Calculated properties

Formula & Space group & System & Method & Remark & Result \\
\hline
(OH + H)/Si₀.₅Ge₀.₅(100) (Si–OH and Ge–H on each dimer, alternate sides of the row) & - & O atom (in C2H4O2; bonded to H and C; accepting an H bond from O) of reacted acetic acid (inserted into a surface Ge-Si bond), adsorbate coverage of 0.82 per nm² & r²SCAN+rVV10 & one random arrangement of the alloy; other products may be lower & r(O-H) 0.97 Å; r(O-C) 1.43 Å; H···A hydrogen-bond length (accepted from O) 2.17 Å; height along the surface normal, measured from the adsorbate-free slab's topmost heavy atom 0.3 Å \\
a-Al₂O₃ with a surface OH coverage of 7.2 per nm² & - & reaction O-H* + Mo(MeCp)(CO)2(NO) → O-Mo(CO)2(NO)* + MeCpH (Mo(MeCp)(CO)2(NO) = dicarbonyl(methylcyclopentadienyl)(nitrosyl)molybdenum) at a full inhibitor layer of acetylacetone (enol) (bound by Hacac + OH* → C5H7O2* + H2O; 3.6 per nm²), supercell area 1.11 nm², p_gas = 10 Pa & transition-state theory on r²SCAN+rVV10 & not checked against measurements; a surface atom is drawn up, over an unknown barrier; an unconfirmed saddle; one patch of a glass that a learned potential made; the slab has a lower form; with estimated vibrations & log10 of the frequency factor for reaction of the adsorbed molecule in s⁻¹ at 250 °C 11.7; lg(k/s⁻¹) for the reaction starting from the adsorbed state, 250 °C -14.7 \\
O-O dimer formed by self-trapped holes (peroxide, defect charge +2) in an amorphous oxide with cation ratio In:Ga:Zn = 10:1:1 & - & on atoms at most a few Å from an O site at the VB maximum, starting bond distances to Zn/In/In = 1.87/2.05/2.32 Å & HSE06 (relaxed in HSE06) & a learned potential made the glass; not checked against measurements, and a related check on crystals missed; one site in one model & effective U of the defect -0.53 eV \\
4H-silicon carbide & - & missing Si atom, 4H polytype, charge -4, on the Si site with 4 C at 1.88 to 1.89 Å, atom: Si with 4 C at 1.77 to 1.92 Å, 3.0 Å from the defect & PBEsol ΔSCF on r²SCAN geometries & such values missed their lab check; the frozen core may make Si's shifts 10 to 20% too large & Si 2p binding energy shift with respect to the corresponding site in the pristine bulk -1.89 eV; Si 2p XPS chemical shift vs. the mean of all silicon sites in the defect-free crystal -1.87 eV \\
hexagonal La2O3 & P-3m1 & vacancy of O next to interstitial H, charge -2, spin 3/2, on the O site with 4 La at a mean 2.39 Å, about C3v symmetry, nucleus: O with 4 La at 2.33 to 2.43 Å, 4.65 Å from the atom with the most spin, mean of 6 alike & DD-PBE0 on HSE06 geometries & the ground state is unsure & ¹⁷O isotropic hyperfine coupling constant -0.58 MHz; b(¹⁷O) in A∥ = a + 2b -0.59 MHz; ¹⁷O nuclear quadrupole coupling e²Qq/h 0.60 MHz; net unpaired spin inside the atomic Voronoi polyhedron 0.044 electrons \\
cyclo[C(CHCH)CHCHCHCH]* + O* → cyclo[C(CHC)CHCHCHCH]* + OH* on Rh(111) & - & - & r²SCAN+rVV10//rev-vdW-DF2 & not checked against measurements; the slab's lower magnetic state isn't used & energy of reaction with all species adsorbed separately 0.24 eV \\
Si2N2O & Cmc21 & Fe on Si's site, charge 0, spin 2, about C1 symmetry, nucleus: Si with 1 O at 1.62 Å and 3 N at 1.72 to 1.73 Å, 3.14 Å from the atom with the most spin & HSE & - & net unpaired spin inside the atomic Voronoi polyhedron 0.010 electrons; N_s↑ − N_s↓ in the atom's PAW sphere 0.002 electrons; p-projected spin magnetization within the atom's PAW sphere 0.004 electrons; d-orbital spin population in the atom's PAW sphere 0.004 electrons \\
the reaction WO2Cl2* + BH2* → WO2Cl* + BH2Cl* on W(110) & - & - & harmonic transition-state theory on r²SCAN+rVV10//rev-vdW-DF2 & the same calculation in rev-vdW-DF2 missed its lab check on barriers; a pose with a barely broken bond is lower; an earlier saddle may be higher & 200 °C forward rate constant per site at unit coverages, log10(k/s⁻¹) 4.2; 300 °C forward rate constant per site at unit coverages, log10(k/s⁻¹) 5.6; 400 °C forward rate constant per site at unit coverages, log10(k/s⁻¹) 6.6 \\
CH₃NH₂* → CH₃* + NH₂* on Ir(111) & - & - & r²SCAN+rVV10//rev-vdW-DF2 & the same calculation in rev-vdW-DF2 missed its lab check; a stray imaginary mode, so a lower structure may lie near & activation barrier relative to the adsorbed reactant 2.65 eV; TS energy vs. gas-phase reactant 0.91 eV \\
ZrO₂ in the polar orthorhombic Pca2_1 structure with Mo replacing 12.5% of the cations and 6.25% of the cation sites left empty for charge compensation & - & fully relaxed, single Zr₂₆Mo₄O₆₄ SQS & r²SCAN & not checked against measurements & direction-averaged optical permittivity 5.13 \\
gas-phase ion-pair formation e⁻ + Fe(CO)3(CNMe) → Fe(CO)3⁺ + CNMe⁻ (as loosely held pieces) + e⁻ & - & CNMe: methyl isocyanide & PBE0-D3(BJ)//ωB97X-D3(BJ) & not checked against measurements; a ground state's spin is unsure & thermochemical threshold at 0 K 9.01 eV \\
the gas-phase dissociative ionization e⁻ + MgH(OiPr) → Mg(OiPr) + H⁺ + 2 e⁻ & - & - & r²SCAN-D4//ωB97X-D3(BJ) & not checked against measurements & thermochemical threshold at 0 K 16.42 eV \\
TS(NbI₅ + SiH₄ → Nb(SiH₃)I₄ + HI, gas-phase silylation) & - & singlet PES & ωB97X-D3(BJ) & - & r(H–I) for the bond being formed 1.67 Å; Mayer bond order of the forming H-I bond 0.75 \\
crystalline InGaZnO₄ (R3m) at a substitutional Si doping level of 3.1×10²¹/cm³ (In-site fraction 25%) & - & crystalline, Ga and Zn in distinct layers, ordered neutral dopants, lattice constants fixed at pristine r2SCAN values, SOC neglected & LAK on r²SCAN geometries & the same calculation in HSE06 missed its lab check & rigid-band optical mass m*_opt along c of the undoped crystal at matched electron density 0.960 m_0; optical effective mass perpendicular to the c axis (undoped host, rigid bands, same electron concentration) 0.555 m_0 \\
molecular N₂ trapped interstitially in an amorphous In/Ga/Zn oxide, In:Ga:Zn = 1:1:4 & - & adjacent to a void, where the charge 0 state is an N₂ molecule with one N bound to Zn (2.44 Å) and one bound to no metal, Fermi energy at the conduction band edge, relative to gaseous N₂ & HISS & a learned potential made the glass; not checked against measurements; without dispersion; one site in one model & defect formation energy E^f[X^q] for q = 0 1.59 eV \\
a-HfO₂ with a surface OH coverage of 6.7 per nm² & - & thiophene adsorbed, 1.19 nm² surface unit cell & transition-state theory on optB88-vdW//r²SCAN+rVV10 & not checked against measurements; one patch of a glass that a learned potential made & Arrhenius E_a for molecular desorption at 250 °C 0.72 eV; decadic logarithm of the molecular desorption rate constant in s⁻¹ at 150 °C 7.3; decadic logarithm of the molecular desorption rate constant in s⁻¹ at 250 °C 9.0; decadic logarithm of the molecular desorption rate constant in s⁻¹ at 350 °C 10.1; decadic logarithm of the molecular desorption rate constant in s⁻¹ at 450 °C 10.8 \\